Simulation summary

Ti2VGe6 in #21, (001) slab, 13.4-Å-thick slab | WC (remark: doubtful: it includes the strain energy of another functional's geometry) | surface energy 1.68 J/m2
La2RhSe in #166, (11-20) slab, 6.2-Å-thick slab | HSE (remark: doubtful: it includes the strain energy of another functional's geometry) | surface energy 1.02 J/m2